DFT results

Calculations on RbGaGe (P63/mmc) with SevenNet-0+D3(BJ) (machine-learned potential) yield a bulk modulus of 28 GPa.
With PBEsol, we obtain for Y4SeS3Te2 (C2) a bulk modulus of 47 GPa.